Computed values

[LAK on r2SCAN geometries] amorphous InGaZnO4 with a low mass density of 5.24 g cm⁻³, O atom (bonded to 2 In, 1 Ga and 1 Zn; to 1 In, 1 Ga and 1 Zn without the defect; 2.72 Å from the defect) at an O vacancy (charge +2; the missing O was bonded to 1 In and 2 Zn; nearest metals Zn at 2.2 Å, In at 2.4 Å, Zn at 3.0 Å, Ga at 3.1 Å and Ga at 3.2 Å) (remark: such values missed their lab check; a learned potential made the glass): electric quadrupole coupling constant C_Q of the O-17 nucleus = 2.83 MHz